Calculated properties

Calculations on LaSbTe in Pnma, No. 62 with r²SCAN+rVV10 yield a Sb-site field-gradient asymmetry parameter of 0.10. With r²SCAN+SOC, we obtain for RuCoScY in F4̄3m, No. 216 a magnetocrystalline anisotropy constant of -0.090 MJ/m³ and a MCA energy of -0.040 meV per magnetic atom. Calculations on Zn₃AuSr in I4mm, No. 107 with r²SCAN yield a modulus of the gold nuclear quadrupole coupling e²Qq/h of 122 MHz and a highest NQR transition frequency for Au of 61.2 MHz. With r²SCAN+rVV10, we obtain for PtLa₆Cl₁₁ in C2/m, No. 12 a cohesion energy calculated with SO coupling of 4.99 eV per atom. With r²SCAN+rVV10, we obtain for Ir₂Y₆Te₃Se in C2/m, No. 12 a principal EFG component Vzz at the Ir site of 11.3 ×10²¹ V/m², an Ir-site field-gradient asymmetry parameter of 0.61, a modulus of the iridium nuclear quadrupole coupling e²Qq/h of 222 MHz and a highest NQR transition frequency for Ir of 118 MHz. Calculations on RuHg₂KCl₈ in P1̄, No. 2 with r²SCAN+rVV10 yield a modulus of the mercury nuclear quadrupole coupling e²Qq/h of 94.6 MHz and a highest NQR transition frequency for Hg of 52.8 MHz. Calculations on Au₂Ho in I4/mmm, No. 139 with r²SCAN yield a principal EFG component Vzz at the Au site of -12.1 ×10²¹ V/m², an Au-site field-gradient asymmetry parameter of 0.00, a modulus of the gold nuclear quadrupole coupling e²Qq/h of 160 MHz and a highest NQR transition frequency for Au of 79.8 MHz. Calculations on a barium substitutional on silicon in glassy Si-N-O (40 at.% N and 20 at.% O, balance Si) (site-averaged) with HSE06 (remark: this method missed its lab check in oxides; a learned potential made the glass; only 3 of 6 sites gave a value) yield a vertical CTL (-1 → -2) vs. VBM of 3.21 eV and an Ec − E_vert(-1→-2) of 1.64 eV. With r²SCAN, we obtain for 193Ir Mössbauer spectroscopy of Ga₂Ir₂MgCa in P3̄m1, No. 164 an Ir quadrupole splitting of 0.06 mm/s, a principal EFG component Vzz at the Ir site of 0.38 ×10²¹ V/m² and an Ir-site field-gradient asymmetry parameter of 0.00. Calculations on ZrRb₂CsCl₈ in P2/m, No. 10 with r²SCAN+rVV10 shifted to the HSE06 gap yield a coefficient of direct absorption for 589 nm light of 26 per μm. With GW (G0W0 from r²SCAN), we obtain for stannite GaZn₂CuSe₄ a computed minimum direct band gap of 1.94 eV, a computed band gap in the presence of spin-orbit coupling of 1.90 eV and a computed SOC-corrected minimum direct gap of 1.90 eV. With r²SCAN, we obtain for SrLaO₄ in Cm, No. 8 a root mean square displacement (RMSD) of O along the crystallographic a axis at 298 K of 0.111 Å, an rms displacement of O along the b axis at 298 K of 0.129 Å and a 298 K rms displacement ⟨u_c²⟩^(1/2) of oxygen atoms of 0.109 Å. With r²SCAN, we obtain for Sn₄PtPd₃Ba₂ in P4̄m2, No. 115 a principal EFG component Vzz at the Pt site of 10.1 ×10²¹ V/m² and a Pt-site field-gradient asymmetry parameter of 0.00. Calculations on a nitrogen substitutional on oxygen in LiNbO3-type SnMgO₃ (at the defect's most favorable μ limit) with r²SCAN with HSE06 band edges yield a defect formation energy ΔHD,q (q = +2, EF = EV) of 0.37 eV. With r²SCAN, we obtain for Pd₃La₂Ge₅ in Ibam, No. 72 a lowest plasmon energy ħω_pl of 13.87 eV. With r²SCAN+SOC, we obtain for conduction-band electrons in Zr₈Sc₂O₁₉ in P4̄m2, No. 115 an absolute Seebeck coefficient S(T = 600 K) at doping level N = 1e+18 cm⁻³ of -522 μV K⁻¹, an absolute Seebeck coefficient S(T = 600 K) at doping level N = 1e+19 cm⁻³ of -324 μV K⁻¹ and an absolute Seebeck coefficient S(T = 600 K) at doping level N = 1e+20 cm⁻³ of -129 μV K⁻¹. With r²SCAN, we obtain for 2H-SiC in P6₃mc, No. 186 (remark: signs depend on the cell's orientation) a SHG tensor component d31 of -5.37 pm/V and a SHG tensor component d33 of 3.75 pm/V. Calculations on Cl on O's site in wadsleyite (Mg2SiO4) in Imma (site 4e at 0 0.25 0.78, in the growth that favours it most) with r²SCAN with HSE06 band edges (remark: further charges may be stable) yield a defect formation energy ΔHD,q (q = +1, EF = EV) of -1.40 eV and a defect formation energy ΔHD,q (q = 0, EF = EV) of 5.14 eV. With HSE06+SOC, we obtain for hole-type charge carriers in NiMoP₂ in P6₃/mmc, No. 194 a maximum power factor per unit relaxation time (PF/τ) at 900 K of 0.40 ×10¹⁰ W/(m K² s). Calculations on 197Au Mössbauer spectroscopy of AuAg₃Ca₄ in Pmm2, No. 25 with r²SCAN yield an Au quadrupole splitting of 1.40 mm/s, a principal EFG component Vzz at the Au site of 12.2 ×10²¹ V/m² and an Au-site field-gradient asymmetry parameter of 0.73. Calculations on K on Ba's site in Ba2YTaO6 in I4/m (in the growth that favours it most) with r²SCAN with HSE06 band edges yield a formation energy (EF = Eg/2) of -0.54 eV. Calculations on TlMnGeCl6 in P312 with r²SCAN+U+rVV10 yield a DOS-weighted average of E − E_VBM over occupied Ge 4s states of -7.46 eV, a per-atom electron population of the occupied Ge(4p) states of 1.7, a per-atom electron population of the occupied Cl(3p) states of 5.4 and a DOS-weighted average of E − E_VBM over occupied Cl 3p states of -3.32 eV. With r²SCAN, we obtain for AlCuMn in P4/nmm, No. 129 (remark: With all its spins parallel, the crystal lies 31 meV per spin above this order in r2SCAN, which is far more than in the model. So its spins don't follow the model, and none of these values can be relied on) a Curie–Weiss temperature of -705 K. Calculations on In₃Pt₂RhLa₃ in P6̄2m, No. 189 with r²SCAN yield a principal EFG component Vzz at the Pt site of 36.8 ×10²¹ V/m² and a Pt-site field-gradient asymmetry parameter of 0.00.